compound & symmetry & system & method & result \\
\hline
Ca$_{3}$SnO$_{5}$ & I4/mcm & - & r2SCAN & electron effective mass 0.42 m0 \\
YAgSSe & P2$_{1}$ & at 4 GPa & r2SCAN & hole effective mass (harmonic mean over directions) 0.519 m0 \\
HfTe & P$\bar{6}$m2 & - & SCAN & volume per atom 22.8 Å³ per atom \\
YAsO4 & I41/amd & - & PBEsol & min. optical phonon freq. at Γ (imag. as negative) -592.9 cm^-1 \\
CsFeI$_{2}$Br & C2/m & spins up-up-down & PBEsol & net spin moment 0.27 μB per atom \\
hexagonal yttrium disilicide & - & +2.25% shear strain between [1-100] and [11-20] & PBEsol & N(E) within ~0.2 eV of E$_{F}$ 0.579 states/eV per atom; average band velocity magnitude at E$_{F}$ 6.842 10⁵ m/s \\
Y$_{2}$RuCo$_{3}$ & R$\bar{3}$m & - & PBEsol & net spin moment 0.35 μB per atom \\
Cs$_{4}$Ca$_{2}$Cl$_{4}$IBr$_{3}$ & Amm2 & -1% uniaxial strain along [010] & PET-MAD-S 1.6 (machine-learned potential) & volume per atom 38.5 Å³ per atom \\
Ti$_{2}$Zr$_{2}$O & P4/mmm & - & SevenNet-0 (machine-learned potential) & C$_{44}$ 46.51 GPa; Hill-averaged Poisson ratio 0.346; aggregate compressional wave velocity V$_{P}$ 6.192 km s⁻¹; transverse sound velocity v$_{t}$ of the polycrystalline aggregate 3.002 km s⁻¹; Debye temperature Θ$_{D}$ from the average sound velocity 392.6 K \\
ZrFe$_{2}$Sn & Fm$\bar{3}$m & - & HSEsol & computed minimum direct band gap 1.643 eV \\
CsTlSnF6 & P312 & - & PBEsol0 & computed minimum direct band gap 7.032 eV \\
YMnPdGe$_{2}$ & I$\bar{4}$m2 & - & GAM & net spin moment 0.84 μB per atom \\